Sb≡Si3 in place of •Si≡Si3 near the (001) Si/Al<sub>2</sub>O<sub>3</sub> interface, d = 0.9 Å into Si, interface 1: upper Si(001)/Al<sub>2</sub>O<sub>3</sub>; HSE06 (remark: one site in one model); net spin polarization N↑ − N↓ in charge state 0: 0.00 μB; shortest bond distance from the Sb atom, to a neighbouring Si, charge state 0: 2.518 Å; IAO partial charge on Sb (charge state 0): 0.13 e
•N≡Ga3 dangling bond with an added F, near the interface of Al<sub>2</sub>O<sub>3</sub> on GaN(0001), 1.2 Å deep in GaN, interface 2, N-face (000-1) GaN/Al<sub>2</sub>O<sub>3</sub>; HSE06 (remark: one site in one model; the passivant doesn't stay bonded at the defect; the defect moves or rebonds away from this site; its depth differs with its charge); net spin polarization N↑ − N↓ in charge state -2: 0.00 μB; shortest bond distance from the F atom, to a neighbouring Al, charge state -2: 1.855 Å; IAO partial charge on F (charge state -2): -0.52 e
V_O–S complex near the a-HfO<sub>2</sub>/a-InGaZn<sub>4</sub>O<sub>7</sub> interface, depth in a-InGaZn<sub>4</sub>O<sub>7</sub> = 0.6 Å, relative to interface 1; HSE06 (remark: one site in one model; the passivant doesn't stay bonded at the defect); net spin polarization N↑ − N↓ in charge state +6: 0.00 μB; shortest bond distance from the S atom, to a neighbouring O, charge state +6: 1.533 Å; IAO partial charge on S (charge state +6): 1.63 e
H_i near the a-HfO<sub>2</sub>/a-In<sub>2</sub>O<sub>3</sub> interface, host a-HfO<sub>2</sub>, depth from interface 1: 3.4 Å, bonded neighbors: 1 O at q = +1, 2 Hf at q = -1; HSE06 (remark: one site in one model; its depth differs with its charge); net spin polarization N↑ − N↓ in charge state -1: 0.00 μB; shortest bond distance from the H atom, to a neighbouring Hf, charge state -1: 1.930 Å; IAO partial charge on H (charge state -1): -0.31 e
V_In near the interface of coherently strained In<sub>0.5</sub>Ga<sub>0.5</sub>As on InP(001), 6.7-Å depth into InP relative to interface 1, bonded to 4 P atoms; HSE06 (remark: one site in one model); net spin polarization N↑ − N↓ in charge state -2: 1 μB; shortest distance between P atoms on opposite sides of the vacancy, charge state -2: 3.67 Å; largest Hirshfeld atomic magnetic moment, on P, in charge state -2: 0.65 μB
interstitial O near the HfO<sub>2</sub>/Ge(001) interface, 0.5 Å into the Ge from interface 1, the upper (001) face of Ge against HfO2, bonded to 2 Ge at charge +2, bonded to 1 Ge + 1 Hf at charge -2; HSE06 (remark: one site in one model); net spin polarization N↑ − N↓ in charge state +2: 0.00 μB; shortest bond distance from the O atom, to a neighbouring Ge, charge state +2: 1.746 Å; IAO partial charge on O (charge state +2): -0.83 e
a Si vacancy near the interface of SiO2 on Si(111), 7.8 Å into the Si from interface 2, at a site bonded to 4 Si; HSE06 (remark: one site in one model); net spin polarization N↑ − N↓ in charge state -1: 1 μB; shortest distance between Si atoms on opposite sides of the vacancy, charge state -1: 2.71 Å; largest Hirshfeld atomic magnetic moment, on Si, in charge state -1: 0.23 μB
Ga_i near the a-Al<sub>2</sub>O<sub>3</sub>/a-InGaZn<sub>4</sub>O<sub>7</sub> interface, on the a-Al<sub>2</sub>O<sub>3</sub> side, 4.6 Å from interface 2, bonds to O: 4 at charge +3, 1 at charge +1; HSE06 (remark: one site in one model; the defect moves or rebonds away from this site; its depth differs with its charge); net spin polarization N↑ − N↓ in charge state +3: 0.00 μB; shortest bond distance from the Ga atom, to a neighbouring O, charge state +3: 1.815 Å; IAO partial charge on Ga (charge state +3): 1.16 e